Computed values

crystal	case	method	remark	q_Bader(Ne) [e]	maximum atomic displacement of the glass [angstrom]	host strain energy [eV]
Zr₂Al₂O₇ (amorphous)	one Ne atom, most favorable site in one cell, center to nearest glass atom 2.14 Å before insertion, shortest contact after insertion 2.36 Å for Ne–O, no thermal motion	r2SCAN+rVV10	a learned potential made the glass	-0.06	0.27	0.21